amorphous In2O3, O atom (neighbours In at 2.13 Å (which has 5 O), In at 2.15 Å (6 O), In at 2.25 Å (5 O), In at 2.35 Å (6 O); 2.44 Å from the defect) at an O vacancy holding one H (charge +1; as H on metal; the missing O was bonded to 4 In; nearest metals In at 2.3 Å, In at 2.4 Å, In at 2.5 Å, In at 2.6 Å and In at 3.5 Å) by r²SCAN (remark: such values missed their lab check; a learned potential made the glass) → quadrupole coupling C_Q of ¹⁷O 2.57 MHz, field-gradient asymmetry η 0.56
a-GaZnO (Ga:Zn = 5:1), O atom (bonded to 3 Ga; 3.16 Å from the defect) at an O vacancy (charge +2; the missing O was bonded to 2 Ga and 1 Zn; nearest metals Ga at 1.6 Å, Ga at 2.4 Å, Zn at 2.8 Å, Ga at 3.4 Å and Ga at 3.6 Å) by r²SCAN (remark: such values missed their lab check; a learned potential made the glass) → quadrupole coupling C_Q of ¹⁷O 5.70 MHz, field-gradient asymmetry η 0.32
a-InGaO (In:Ga = 1:5), O atom (bonded to 3 Ga; 2.59 Å from the defect) at an O vacancy holding one H (charge -1; as H on metal; the missing O was bonded to 1 In and 2 Ga; nearest metals Ga at 1.7 Å, In at 1.9 Å, Ga at 2.1 Å, Ga at 3.1 Å and Ga at 3.6 Å) by HSE06 on r2SCAN geometries (remark: such values missed their lab check; a learned potential made the glass; metals trap two of the electrons, and in HSE06 such forms are almost never as stable as charge +1) → quadrupole coupling C_Q of ¹⁷O 5.33 MHz
a-InZnO (In:Zn = 2:1), O atom (bonded to 2 In and 2 Zn; 3.72 Å from the defect) at an O vacancy (charge +2; the missing O was bonded to 2 In and 1 Zn; nearest metals Zn at 1.5 Å, In at 2.1 Å, Zn at 2.7 Å, In at 2.9 Å and Zn at 3.1 Å) by HSE06 on r2SCAN geometries (remark: such values missed their lab check; a learned potential made the glass) → quadrupole coupling C_Q of ¹⁷O 2.66 MHz
amorphous In-Ga-Zn oxide (In:Ga:Zn = 1:2:1), O atom (bonded to 1 In, 1 Ga and 1 Zn; 3.54 Å from the defect) at an O vacancy (charge +2; the missing O was bonded to 2 In, 1 Ga and 1 Zn; nearest metals In at 2.3 Å, In at 2.5 Å, Ga at 2.5 Å, Zn at 2.5 Å and In at 3.3 Å) by LAK on r2SCAN geometries (remark: such values missed their lab check; a learned potential made the glass) → quadrupole coupling C_Q of ¹⁷O 3.34 MHz
a-In–Ga–Zn–O with cation ratio In:Ga:Zn = 2:1:3, O atom (bonded to 2 In and 2 Zn; 3.35 Å from the defect) at an O vacancy (charge +2; the missing O was bonded to 3 In and 1 Zn; nearest metals In at 2.3 Å, In at 2.3 Å, In at 2.4 Å, Zn at 2.8 Å and Zn at 3.3 Å) by HSE06 on r2SCAN geometries (remark: such values missed their lab check; a learned potential made the glass) → quadrupole coupling C_Q of ¹⁷O 3.01 MHz
amorphous In-Ga-Zn oxide (In:Ga:Zn = 4:1:1), O atom (neighbours Ga at 1.82 Å (which has 4 O), In at 2.10 Å (4 O), In at 2.14 Å (5 O); 2.39 Å from the defect) at an O vacancy (charge 0; the missing O was bonded to 2 In and 1 Ga; nearest metals Ga at 1.6 Å, In at 1.8 Å, In at 2.5 Å, In at 3.3 Å and In at 3.5 Å) by HSE06 on r2SCAN geometries (remark: such values missed their lab check; a learned potential made the glass) → quadrupole coupling C_Q of ¹⁷O 5.10 MHz, field-gradient asymmetry η 0.45
amorphous In-Ga oxide (In:Ga = 2:1), O atom (bonded to 3 In and 1 Ga; 3.04 Å from the defect) at interstitial H (charge +1; as a hydroxyl; nearest metals In at 2.3 Å, In at 2.5 Å, In at 2.8 Å, In at 2.8 Å and In at 2.8 Å) by LAK on r2SCAN geometries (remark: such values missed their lab check; a learned potential made the glass) → quadrupole coupling C_Q of ¹⁷O -2.41 MHz
amorphous In-Zn oxide (In:Zn = 1:2), O atom (bonded to 2 In and 2 Zn at 1.92 to 2.23 Å), defect-free, quenched sample 4 by LAK on r2SCAN geometries (remark: such values missed their lab check; a learned potential made the glass) → quadrupole coupling C_Q of ¹⁷O -1.59 MHz
a-In–Ga–Zn–O with cation ratio In:Ga:Zn = 1:4:1, O atom (bonded to 1 In and 2 Ga; 2.59 Å from the defect) at an O vacancy holding one H (charge -1; as H on metal; the missing O was bonded to 1 In and 2 Ga; nearest metals In at 1.8 Å, Ga at 1.8 Å, Ga at 2.4 Å, Ga at 3.2 Å and Ga at 3.3 Å) by r²SCAN (remark: such values missed their lab check; a learned potential made the glass; metals trap two of the electrons, and in HSE06 such forms are almost never as stable as charge +1) → quadrupole coupling C_Q of ¹⁷O 5.86 MHz, field-gradient asymmetry η 0.08
Ga2O3 in the amorphous phase, O atom (bonded to 3 Ga; 2.65 Å from the defect) at an O vacancy holding one H (charge -1; as H on metal; the missing O was bonded to 3 Ga; nearest metals Ga at 1.9 Å, Ga at 1.9 Å, Ga at 2.0 Å, Ga at 2.6 Å and Ga at 3.2 Å) by LAK on r2SCAN geometries (remark: such values missed their lab check; a learned potential made the glass; metals trap two of the electrons) → quadrupole coupling C_Q of ¹⁷O 3.60 MHz
amorphous In-Ga-Zn oxide (In:Ga:Zn = 5:1:6), O atom (bonded to 1 In and 2 Zn; 3.33 Å from the defect) at an O vacancy (charge +2; the missing O was bonded to 2 In and 2 Zn; nearest metals Zn at 2.2 Å, In at 2.2 Å, Zn at 2.6 Å, In at 2.6 Å and Ga at 3.3 Å) by r²SCAN (remark: such values missed their lab check; a learned potential made the glass) → quadrupole coupling C_Q of ¹⁷O 5.40 MHz, field-gradient asymmetry η 0.54
a-GaZnO (Ga:Zn = 2:1), O atom (bonded to 3 Ga and 1 Zn; 3.05 Å from the defect) at an O vacancy (charge 0; the missing O was bonded to 2 Ga and 1 Zn; nearest metals Ga at 1.4 Å, Ga at 1.5 Å, Zn at 2.1 Å, Zn at 3.1 Å and Ga at 3.1 Å) by r²SCAN (remark: such values missed their lab check; a learned potential made the glass) → quadrupole coupling C_Q of ¹⁷O -3.06 MHz, field-gradient asymmetry η 0.36
a-GaZnO (Ga:Zn = 1:2), O atom (bonded to 1 Ga and 3 Zn; 2.88 Å from the defect) at an O vacancy holding one H (charge -1; as H on metal; the missing O was bonded to 1 Ga and 3 Zn; nearest metals Ga at 1.8 Å, Zn at 2.1 Å, Zn at 2.2 Å, Zn at 2.8 Å and Zn at 3.2 Å) by LAK on r2SCAN geometries (remark: such values missed their lab check; a learned potential made the glass; metals trap two of the electrons, and in HSE06 such forms are almost never as stable as charge +1) → quadrupole coupling C_Q of ¹⁷O -2.36 MHz
a-In–Ga–Zn–O with cation ratio In:Ga:Zn = 3:2:1, O atom (bonded to 3 In, 1 Ga and 1 Zn; 3.91 Å from the defect) at interstitial H (charge +1; as a hydroxyl; nearest metals Zn at 2.3 Å, Ga at 2.4 Å, In at 2.6 Å, Ga at 3.0 Å and In at 3.0 Å) by HSE06 on r2SCAN geometries (remark: such values missed their lab check; a learned potential made the glass) → quadrupole coupling C_Q of ¹⁷O -2.97 MHz
amorphous In-Zn oxide (In:Zn = 1:5), O atom (bonded to 4 Zn; 3.98 Å from the defect) at interstitial H (charge -1; as a hydroxyl; nearest metals Zn at 2.5 Å, Zn at 2.5 Å, Zn at 2.6 Å, Zn at 2.7 Å and In at 2.9 Å) by r²SCAN (remark: such values missed their lab check; a learned potential made the glass; it may ionize in a larger cell; metals trap two of the electrons, and in HSE06 such forms are almost never as stable as charge +1; includes a lasting rearrangement of the glass) → quadrupole coupling C_Q of ¹⁷O -1.71 MHz, field-gradient asymmetry η 0.62
a-In–Ga–Zn–O with cation ratio In:Ga:Zn = 10:1:1, O atom (bonded to 2 In and 1 Ga at 1.80 to 2.12 Å), defect-free, quenched sample 6 by r2SCAN with semicore states (remark: such values missed their lab check; a learned potential made the glass) → quadrupole coupling C_Q of ¹⁷O 4.86 MHz
a-In–Ga–Zn–O with cation ratio In:Ga:Zn = 3:1:1, O atom (bonded to 2 In and 1 Ga at 1.94 to 2.09 Å), defect-free, quenched sample 8 by LAK on r2SCAN geometries (remark: such values missed their lab check; a learned potential made the glass) → quadrupole coupling C_Q of ¹⁷O 3.38 MHz
a-In–Ga–Zn–O with cation ratio In:Ga:Zn = 1:1:2, O atom (bonded to 2 Ga and 1 Zn at 1.81 to 1.92 Å), defect-free, quenched sample 8 by LAK on r2SCAN geometries (remark: such values missed their lab check; a learned potential made the glass) → quadrupole coupling C_Q of ¹⁷O 3.29 MHz
amorphous Ga-Zn oxide (Ga:Zn = 1:1), O atom (bonded to 2 Ga and 1 Zn; 2.44 Å from the defect) at an O vacancy (charge +2; the missing O was bonded to 1 Ga and 3 Zn; nearest metals Ga at 2.1 Å, Zn at 2.2 Å, Zn at 2.3 Å, Zn at 2.4 Å and Zn at 3.7 Å) by r²SCAN (remark: such values missed their lab check; a learned potential made the glass) → quadrupole coupling C_Q of ¹⁷O 4.66 MHz, field-gradient asymmetry η 0.78
a-In–Ga–Zn–O with cation ratio In:Ga:Zn = 1:3:2, O atom (of a hydroxyl; neighbours Zn at 2.06 Å (which has 4 O), Ga at 2.07 Å (6 O), In at 2.50 Å (4 O); H at 0.971 Å; 0.97 Å from the defect) at interstitial H (charge -1; as a hydroxyl; nearest metals Ga at 2.4 Å, Zn at 2.5 Å, In at 2.6 Å, Zn at 2.8 Å and Zn at 2.8 Å) by r²SCAN (remark: such values missed their lab check; a learned potential made the glass; metals trap two of the electrons, and in HSE06 such forms are almost never as stable as charge +1) → quadrupole coupling C_Q of ¹⁷O -6.16 MHz, field-gradient asymmetry η 0.58
amorphous In-Ga oxide (In:Ga = 1:1), O atom (bonded to 1 In and 3 Ga; to 3 Ga without the defect; 3.38 Å from the defect) at an O vacancy (charge 0; the missing O was bonded to 1 In and 2 Ga; nearest metals Ga at 1.5 Å, Ga at 1.7 Å, In at 2.3 Å, In at 3.5 Å and In at 3.6 Å) by r²SCAN (remark: such values missed their lab check; a learned potential made the glass; the sign means little, as η is near 1) → quadrupole coupling C_Q of ¹⁷O -3.73 MHz, field-gradient asymmetry η 0.99
a-In–Ga–Zn–O with cation ratio In:Ga:Zn = 3:1:2, O atom (bonded to 1 In, 1 Ga and 1 Zn; 3.25 Å from the defect) at an O vacancy (charge 0; the missing O was bonded to 3 In and 1 Ga; nearest metals In at 1.9 Å, In at 2.1 Å, In at 2.3 Å, Ga at 2.9 Å and Zn at 3.3 Å) by r²SCAN (remark: such values missed their lab check; a learned potential made the glass) → quadrupole coupling C_Q of ¹⁷O 4.90 MHz, field-gradient asymmetry η 0.24
a-In–Ga–Zn–O with cation ratio In:Ga:Zn = 2:1:2, O atom (bonded to 3 In and 1 Zn at 1.99 to 2.17 Å), defect-free, quenched sample 5 by r2SCAN with semicore states (remark: such values missed their lab check; a learned potential made the glass) → quadrupole coupling C_Q of ¹⁷O -1.98 MHz